First-principles data

HSE06 + transition-state theory with r2SCAN prefactors run on an O vacancy holding two H in amorphous InGaZnO4 (cooled at 270 K/ps), mean over sites (remark: a learned potential made the glass; not checked against measurements; in r2SCAN it would probably ionise first at some sites; a larger cell would probably lower r2SCAN's barrier at some sites) finished: log10 of the lowest-barrier hop's rate per second (charge 0, from two H on metals to H2, at 100 °C) = -7.7, log10 of the lowest-barrier hop's rate per second (charge 0, from two H on metals to H2, at 250 °C) = -1.6, log10 of the lowest-barrier hop's rate per second (charge 0, from two H on metals to H2, at 400 °C) = 1.8